DFT results

r2SCAN run on orthorhombic In5Zn (Pmma) finished: average DOS within approximately ±0.4 eV of the Fermi level = 0.404 states/eV per atom